Compound & Case & Method & Remark & Result \\
\hline
a free-standing (100) film of 8 cation layers cut from rock salt (Fm-3m) ZnO & 2×2 cell, with 2 HF taken up on each face per 36 Å² cell & r2SCAN+rVV10 & not checked against measurements; sensitive to the arrangement of H; the k-mesh can miss a band edge & ionisation energy I (mean of top and bottom faces) 4.33 eV; electron affinity averaged over both surfaces 2.86 eV; calculated E$_{g}$ (counting any surface states) 1.46 eV \\
a free-standing (010) film of 10 cation layers cut from θ (C2/m) Al2O3 & indexed on a 11.8 × 2.9 × 5.6 Å cell, with 3 H2O taken up on each face per 64 Å² cell & one-shot HSE06 on r2SCAN+rVV10 orbitals and geometries & not checked against measurements; sensitive to the arrangement of H; the k-mesh can miss a band edge & ionisation energy I (mean of top and bottom faces) 8.25 eV; electron affinity averaged over both surfaces 2.19 eV; calculated E$_{g}$ (counting any surface states) 6.05 eV \\
freestanding ($\bar{1}$11)-oriented monoclinic Hf$_{0.5}$Zr$_{0.5}$O$_{2}$ (P21/c) thin film with a thickness of 6 cation layers & planes alternating Hf and Zr, unpassivated, 2 Ga substituting Hf plus 1 O vacancy per 44 Å² surface cell, dopants mid-film & one-shot HSE06 on r2SCAN+rVV10 orbitals and geometries & not checked against measurements; the k-mesh can miss a band edge & ionisation potential referenced to the higher of the two faces' vacuum levels 7.67 eV; IP (surface with the lower vacuum level) 7.55 eV; electron affinity (EA) at the higher-vacuum-level face 2.65 eV; EA (lower-vacuum-level face) 2.53 eV; calculated E$_{g}$ (counting any surface states) 5.02 eV \\
free-standing rock-salt (Fm-3m) AlN(100) slab with 8 cation layers & (2×2) surface cell of 32 Å², 2 H$_{2}$O adsorbed per side & one-shot HSE06 on r2SCAN+rVV10 orbitals and geometries & this method missed its lab check; it may have no barrier to the lower form; sensitive to the arrangement of H; only metastable; the k-mesh can miss a band edge & mean bulk-based ionization potential (IP) of the top and bottom surfaces 1.87 eV \\
freestanding (110)-oriented monoclinic Hf$_{0.5}$Zr$_{0.5}$O$_{2}$ (P21/c) thin film with a thickness of 8 cation layers & Hf/Zr in alternate layers, double-sided adsorption, 3 HF per side, cell area 38 Å² & r2SCAN+rVV10 & not checked against measurements; sensitive to the arrangement of H; the k-mesh can miss a band edge & ionisation potential referenced to the higher of the two faces' vacuum levels 8.09 eV; IP (surface with the lower vacuum level) 7.97 eV; electron affinity (EA) at the higher-vacuum-level face 3.60 eV; EA (lower-vacuum-level face) 3.48 eV; calculated E$_{g}$ (counting any surface states) 4.50 eV \\
a free-standing (101) film of 8 cation layers cut from monoclinic (P21/c) ZrO2 & with 3 H2O taken up on each face per 42 Å² cell & one-shot HSE06 on r2SCAN+rVV10 orbitals and geometries & not checked against measurements; sensitive to the arrangement of H; the k-mesh can miss a band edge & ionisation energy I (mean of top and bottom faces) 6.96 eV; electron affinity averaged over both surfaces 1.25 eV; calculated E$_{g}$ (counting any surface states) 5.71 eV \\
freestanding (001)-oriented monoclinic ZrO$_{2}$ (P21/c) thin film with a thickness of 6 cation layers & 2×1 cell, bare, 2 Dy on Zr sites and 1 O vacancy per 54 Å² cell, dopants in the middle layers & one-shot HSE06 on r2SCAN+rVV10 orbitals and geometries & not checked against measurements; includes the doped film's leaving its phase; the k-mesh can miss a band edge; 4f levels left out & ionisation potential referenced to the higher of the two faces' vacuum levels 8.84 eV; IP (surface with the lower vacuum level) 8.80 eV; electron affinity (EA) at the higher-vacuum-level face 3.39 eV; EA (lower-vacuum-level face) 3.36 eV; calculated E$_{g}$ (counting any surface states) 5.44 eV \\
free-standing (0001) La$_{2}$O$_{3}$ slab (hexagonal, P-3m1) comprising 6 cation layers & 3.9 × 3.9 × 6.1 Å indexing cell, p(2×2), bare, 1 Y_La per 53 Å² cell, dopants away from both surfaces in the middle layers & one-shot HSE06 on r2SCAN+rVV10 orbitals and geometries & not checked against measurements; the k-mesh can miss a band edge & ionisation potential referenced to the higher of the two faces' vacuum levels 6.45 eV; IP (surface with the lower vacuum level) 6.33 eV; electron affinity (EA) at the higher-vacuum-level face 1.05 eV; EA (lower-vacuum-level face) 0.93 eV; calculated E$_{g}$ (counting any surface states) 5.40 eV \\
a free-standing (101) film of 8 cation layers cut from polar orthorhombic (Pca21) HfO2 & polar axis c, with 1 × (O added as a peroxide) on each face per 36 Å² cell & HSE06 on r2SCAN+rVV10 geometries & not checked against measurements; it may have no barrier to the lower form; only metastable; the k-mesh can miss a band edge & ionization energy (IE) of the surface toward which the polarization points 4.67 eV; electron affinity (positive polarization face) 1.68 eV; calculated E$_{g}$ (counting any surface states) 2.99 eV \\
freestanding (001)-oriented monoclinic HfO$_{2}$ (P21/c) thin film with a thickness of 6 cation layers & 2×1 cell, bare, 1 La on Hf sites and 1 F on O sites per 53 Å² cell, dopants in the second cation layer & one-shot HSE06 on r2SCAN+rVV10 orbitals and geometries & not checked against measurements; includes a lasting rearrangement of the host; the k-mesh can miss a band edge & ionisation potential of the dopant-side surface 8.25 eV; IE (face away from the dopants) 8.02 eV; depth of the conduction band minimum below the vacuum level of the face near the dopants 3.02 eV; electron affinity of the far surface 2.78 eV; calculated E$_{g}$ (counting any surface states) 5.23 eV \\
free-standing GeO$_{2}$(110) thin film (rutile, P42/mnm, 8 cation layers) & unpassivated & r2SCAN+rVV10 & not checked against measurements; the k-mesh can miss a band edge & ionisation energy I (mean of top and bottom faces) 8.20 eV; electron affinity averaged over both surfaces 6.04 eV; calculated E$_{g}$ (counting any surface states) 2.16 eV \\
10-cation-layer α-Ga$_{2}$O$_{3}$(11$\bar{2}$0) slab (corundum, R$\bar{3}$c) in vacuum & indices based on a 5.0 × 5.0 × 13.4 Å unit cell, bare surfaces & one-shot HSE06 on r2SCAN+rVV10 orbitals and geometries & this method missed its lab check; the k-mesh can miss a band edge & mean bulk-based ionization potential (IP) of the top and bottom surfaces 9.10 eV \\
freestanding ($\bar{1}$11)-oriented monoclinic HfO$_{2}$ (P21/c) thin film with a thickness of 6 cation layers & 2 H$_{2}$O adsorbed on each face and 2 Gd for Hf with 1 V_O, all per 44 Å² cell, dopants in the first cation plane at a face & one-shot HSE06 on r2SCAN+rVV10 orbitals and geometries & not checked against measurements; sensitive to the arrangement of H; the k-mesh can miss a band edge; 4f levels left out & ionisation potential of the dopant-side surface 5.81 eV; IE (face away from the dopants) 7.29 eV; depth of the conduction band minimum below the vacuum level of the face near the dopants 0.76 eV; electron affinity of the far surface 2.24 eV; calculated E$_{g}$ (counting any surface states) 5.05 eV \\
(100)-oriented freestanding β-Ga$_{2}$O$_{3}$ (C2/m) film 6 cation layers thick & indexed on a 12.2 × 3.0 × 5.8 Å cell, 2×1 cell, bare, doped with 1 Si for Ga and 1 N for O per 35 Å² cell, dopants in the middle layers & one-shot HSE06 on r2SCAN+rVV10 orbitals and geometries & not checked against measurements; the k-mesh can miss a band edge & ionisation potential referenced to the higher of the two faces' vacuum levels 7.88 eV; IP (surface with the lower vacuum level) 7.18 eV; electron affinity (EA) at the higher-vacuum-level face 4.69 eV; EA (lower-vacuum-level face) 3.99 eV; calculated E$_{g}$ (counting any surface states) 3.19 eV \\
a free-standing (101) film of 6 cation layers cut from tetragonal (P42/nmc) ZrO2 & indexed on a 3.6 × 3.6 × 5.2 Å cell, bare, doped with 1 La for Zr and 1 F for O per 45 Å² cell, dopants in the second cation layer & one-shot HSE06 on r2SCAN+rVV10 orbitals and geometries & not checked against measurements; the k-mesh can miss a band edge & ionisation potential of the dopant-side surface 7.56 eV; IE (face away from the dopants) 7.27 eV; depth of the conduction band minimum below the vacuum level of the face near the dopants 2.70 eV; electron affinity of the far surface 2.41 eV; calculated E$_{g}$ (counting any surface states) 4.86 eV \\
Pca2_1 ZrO$_{2}$ (100) slab in vacuum (6 cation layers) & polarization axis c, 1×2 in-plane supercell, no surface passivation, 1 Zr replaced by Zn plus 1 O vacancy per 51 Å², substitution one cation layer below the outermost & one-shot HSE06 on r2SCAN+rVV10 orbitals and geometries & not checked against measurements; the k-mesh can miss a band edge & ionisation potential of the dopant-side surface 8.56 eV; IE (face away from the dopants) 8.36 eV; depth of the conduction band minimum below the vacuum level of the face near the dopants 3.34 eV; electron affinity of the far surface 3.14 eV; calculated E$_{g}$ (counting any surface states) 5.22 eV \\
a free-standing (10-10) film of 6 cation layers cut from wurtzite (P63mc) ZnO & 2×1 cell, bare, doped with 1 Mg for Zn per 34 Å² cell, dopants in the outermost cation layer & r2SCAN+rVV10 & not checked against measurements; the k-mesh can miss a band edge & ionisation potential of the dopant-side surface 5.91 eV; IE (face away from the dopants) 5.92 eV; depth of the conduction band minimum below the vacuum level of the face near the dopants 4.77 eV; electron affinity of the far surface 4.78 eV; calculated E$_{g}$ (counting any surface states) 1.14 eV \\
freestanding (101)-oriented tetragonal Hf$_{0.5}$Zr$_{0.5}$O$_{2}$ (P42/nmc) thin film with a thickness of 6 cation layers & indexed on a 3.6 × 3.6 × 5.2 Å cell, Hf and Zr in alternate planes, bare, doped with 1 Ce for Hf per 45 Å² cell, dopants in the middle layers & r2SCAN+rVV10 & not checked against measurements; the k-mesh can miss a band edge & ionisation energy I (mean of top and bottom faces) 7.15 eV; electron affinity averaged over both surfaces 5.14 eV; calculated E$_{g}$ (counting any surface states) 2.01 eV \\
7-cation-layer α-Al$_{2}$O$_{3}$(0001) slab (corundum, R$\bar{3}$c) in vacuum & hkl in the 4.8 × 4.8 × 13.0 Å setting, 2×2 supercell, unpassivated, 2 Ca-substituted Al sites and 1 O vacancy per 78 Å² cell, dopants in the second cation layer & r2SCAN+rVV10 & not checked against measurements; the k-mesh can miss a band edge & ionisation potential of the dopant-side surface 5.84 eV; IE (face away from the dopants) 6.12 eV; depth of the conduction band minimum below the vacuum level of the face near the dopants 1.43 eV; electron affinity of the far surface 1.71 eV; calculated E$_{g}$ (counting any surface states) 4.41 eV \\
unsupported (001) nanosheet comprising 6 cationic layers of antipolar Pbca-HfO$_{2}$ & bare slab with 2 Y replacing surface-layer Hf and 1 oxygen vacancy per 52 Å² in-plane cell, indices in the 10.0 × 5.2 × 5.0 Å basis & r2SCAN+rVV10 & not checked against measurements; the k-mesh can miss a band edge & ionisation potential of the dopant-side surface 5.74 eV; IE (face away from the dopants) 7.08 eV; depth of the conduction band minimum below the vacuum level of the face near the dopants 1.82 eV; electron affinity of the far surface 3.17 eV; calculated E$_{g}$ (counting any surface states) 3.92 eV \\
free-standing (0001) La$_{2}$O$_{3}$ slab (hexagonal, P-3m1) comprising 4 cation layers & Miller-indexed on a 3.9 × 3.9 × 6.1 Å cell, 2×2 surface supercell, 2 × (O added as peroxide) on each face per 53 Å² cell & HSE06 on r2SCAN+rVV10 geometries & not checked against measurements; the k-mesh can miss a band edge & ionisation energy I (mean of top and bottom faces) 6.12 eV; electron affinity averaged over both surfaces 1.02 eV; calculated E$_{g}$ (counting any surface states) 5.10 eV \\
suspended 6-cation-layer-thick TiO$_{2}$ membrane cut parallel to the (101) plane of anatase (I41/amd) & p(2×1), clean surfaces, 1 Y on Ti sites plus 1 H interstitial per 39 Å², dopants one cation layer below the surface & r2SCAN+rVV10 & not checked against measurements; the k-mesh can miss a band edge & ionisation potential of the dopant-side surface 7.45 eV; IE (face away from the dopants) 7.68 eV; depth of the conduction band minimum below the vacuum level of the face near the dopants 4.81 eV; electron affinity of the far surface 5.04 eV; calculated E$_{g}$ (counting any surface states) 2.65 eV \\
unsupported (001) nanosheet comprising 6 cationic layers of antipolar Pbca-HfO$_{2}$ & orientation indexed to a 10.0 × 5.2 × 5.0 Å cell, clean slab, 1 substitutional Si at Hf sites in each 52 Å² lateral cell, dopants in the middle of the slab & one-shot HSE06 on r2SCAN+rVV10 orbitals and geometries & not checked against measurements; the k-mesh can miss a band edge & ionisation potential referenced to the higher of the two faces' vacuum levels 7.93 eV; IP (surface with the lower vacuum level) 7.84 eV; electron affinity (EA) at the higher-vacuum-level face 2.69 eV; EA (lower-vacuum-level face) 2.61 eV; calculated E$_{g}$ (counting any surface states) 5.24 eV \\
Pca2_1 ZrO$_{2}$ (001) slab in vacuum (6 cation layers) & c as the polar axis, per 1×2 cell of area 53 Å²: 2 Gd replacing Zr in the innermost layers, 1 O missing, negative surface decorated with 2 H⁺ and positive surface with as many OH⁻ & r2SCAN+rVV10 & not checked against measurements; the doped film is only metastable; sensitive to the arrangement of H; the k-mesh can miss a band edge; 4f levels left out & ionization energy (IE) of the surface toward which the polarization points 6.55 eV; IP on the negative side of the polarization 7.04 eV; electron affinity (positive polarization face) 2.57 eV; electron affinity E$_{vac}$ − E$_{C}$ on the side with negative bound polarization charge 3.06 eV; calculated E$_{g}$ (counting any surface states) 3.98 eV \\
a free-standing (111) film of 5 cation layers cut from cubic (fluorite, Fm-3m) CeO2 & with 2 × (O added as a peroxide) on each face per 51 Å² cell & r2SCAN+rVV10 & the same calculation in HSE06 missed its lab check; the k-mesh can miss a band edge & mean bulk-based ionization potential (IP) of the top and bottom surfaces 7.46 eV \\